formula	symmetry	case	functional	result
CsRbNaYCl6	F-43m	-2.4% equibiaxial strain in (001), other strain components zero	PBEsol	mean nearest-neighbor separation 2.797 angstrom; minimum first-shell distance around Rb 3.661 angstrom; distance from Rb to its farthest first-shell neighbor 3.706 angstrom
ordered IrGa0.2Al0.8	P4/mmm	in the unit cell of Co5GaAl4	r2SCAN	mean nearest-neighbor separation 2.447 angstrom; mean Ir-site bond distance (CN = 8) 2.449 angstrom
Sr2Ni6Sn	C2/m	+1% [100] uniaxial strain, lateral dimensions fixed	r2SCAN	mean nearest-neighbor separation 2.526 angstrom; minimum first-shell distance around Ni 2.353 angstrom; distance from Ni to its farthest first-shell neighbor 3.061 angstrom
Zr3Pt2NiSi3	P3m1	in the unit cell of Ti3Pt2NiSi3	r2SCAN	mean nearest-neighbor separation 2.454 angstrom; mean first-shell distance at the Zr site 2.611 angstrom
Ni5Ge	C2/m	+2% equibiaxial strain in (100), other strain components zero	r2SCAN	mean nearest-neighbor separation 2.465 angstrom; minimum first-shell distance around Ni 2.457 angstrom; distance from Ni to its farthest first-shell neighbor 2.568 angstrom
Ta2Pd4Hg3	C2/m	in the unit cell of Ta2Pd4Au3	PBEsol	mean nearest-neighbor separation 2.743 angstrom; mean Hg-site bond distance (CN = 12) 2.821 angstrom
Rb2AuNiF6	Fm-3m	on the lattice of Rb2AgNiF6	r2SCAN	mean nearest-neighbor separation 2.182 angstrom; mean Au-site bond distance (CN = 6) 2.263 angstrom
ScCo2Ga2	I4/mmm	on the lattice of YCo2Ga2	r2SCAN	mean nearest-neighbor separation 2.489 angstrom; mean Sc-site bond distance (CN = 16) 3.144 angstrom